Simulation summary

Formula  Symmetry  Case  Functional  Remark  Result
X2-yttrium oxyorthosilicate  -  Pb at the Y position (PbY) (6-fold site), substitution level 1/8  GGA-PBEsol  -  total spin moment per cell 0.998 Bohr magnetons; highest spin magnetic moment among all atomic sites 0.261 Bohr magnetons
Ir3Ti  P63/mmc  Nb at the Ti position (NbTi), substitution level 1/6  PET-OMat-S (machine-learned potential)  -  energy of substitution 0.3 eV
Pt6ScMg8(11-20) slab  R-3  d_slab = 7.7 Å  GGA-PBEsol  -  density of states within about 0.2 eV of the Fermi energy 0.430 states/eV per atom
Zn6Pt4La  P-6m2  Au at the Zn position (AuZn) (11-fold site), substitution level 1/18  HSE  -  density of states within about 0.4 eV of the Fermi energy 0.314 states/eV per atom
HfGe2SiO8  Immm  -  GGA-PBEsol  -  relative permittivity εr (electronic contribution, averaged over directions) 4.378; direction-averaged n(0) 2.092
Pb5S2SeTe2(010) slab  Imm2  d_slab = 6.2 Å  revTPSS  -  calculated smallest direct gap 1.393 eV
NbZr3C4  Cmmm  B at the C position (BC) (next to 2 Nb and 4 Zr), with 12.5% boron  GGA-PBEsol  -  density of states within about 0.4 eV of the Fermi energy 0.213 states/eV per atom
Al2Ti3Hf2C3  R3m  N at the C position (NC) (next to 6 Hf), substitution level 1/12  GGA-PBEsol  -  energy of substitution -2.2 eV
NpN  Fm-3m  Y substituting for Np, 1 in 16  GGA-PBEsol  -  energy of substitution -1.3 eV
Sn3TiS2Se6  Cm  freestanding sheet, number of layers: 2  rVV10  -  density of states within about 0.2 eV of the Fermi energy 0.171 states/eV per atom
Co4Rh3(11-20) slab  R3m  d_slab = 6.5 Å  vdW-DF-C09  -  calculated Eg 0.0 eV
Al2GaPSb2  P3m1  S at the P position (SP) (next to 3 Al and 1 Ga), substitution level 1/6  CAM-B3LYP  -  calculated maximum bandgap in the neighbourhood of the Fermi energy 0.650 eV; calculated occupied-unoccupied gap 0.000 eV
SnMg4Se2STe2  Pm  -  SevenNet-0 (machine-learned potential)  -  mean atomic volume 24 Å³/atom
BiCaO2I  Cmcm  -  r²SCAN  -  a-axis lattice constant 5.749 Å; length of lattice vector b 13.34 Å; cell parameter along the c axis 5.667 Å
BiNiLa  P63/mmc  P at the Bi position (PBi), substitution level 1/12  PET-MAD-S 1.6 (machine-learned potential)  -  energy of substitution -1.7 eV
Ba4SbTe2Br(100) slab  I4/mmm  d_slab = 3.4 Å  HISS  doubtful: it includes the strain energy of another functional's geometry  specific surface energy 0.3 J/m^2